Calculated properties

1. B4P3N (Imm2): evGW@r²SCAN theoretical electronic band gap 1.11 eV
2. GdVO₄ (gadolinium vanadate) (P4/nbm), [110] axis strained uniaxially by -3%: MACE-MPA-0+D3(BJ) (machine-learned potential) strain energy per atom 4.811 meV/atom, applied uniaxial stress (σ > 0 for tension) -4.188 GPa
3. ZrMgN₂ (R3̄m): DFT-r2SCAN cell volume per atom 11.4 Å3/atom
4. YCu4Ag (F-43m), on the lattice of YPd4Ag: WC near-Fermi-level density of states (DOS, window half-width ≈ 0.2 eV) 0.657 states/eV per atom
5. 4H-tin(IV) sulfide: PET-OMAD-S+D3(BJ) (machine-learned potential) (remark: doubtful: it relaxed to a cell whose proportions differ from the given one's by over 8%) lowest ω_opt(Γ) (< 0 if imaginary) 36.62 cm-1
6. InCuAu₄ (P3m1): SevenNet-0 (machine-learned potential) (remark: without LO-TO splitting) highest Γ-point phonon frequency 186 cm-1
7. K2GeH6 (P-3m1): DFT-r2SCAN hole effective mass mh* harmonically averaged over directions 0.800 m₀
8. SnPb₃S₄ (R3̄m): DFT-HSE06 cell volume per atom 26.1 Å3/atom
9. SnSrTe₂ (R3̄m): rSCAN hole effective mass mh* harmonically averaged over directions 0.333 m₀
10. SbB₃As₄ (P4̄m2): DFT-HSE06 near-Fermi-level density of states (DOS, window half-width ≈ 0.2 eV) 0.154 states/eV per atom
11. Mg₃CaH₄N₄ (P2): AM05 cell volume per atom 10.5 Å3/atom
12. Fe₂MnGd₂ (Immm): PET-OMat-S (machine-learned potential) lowest ω_opt(Γ) (< 0 if imaginary) 85.35 cm-1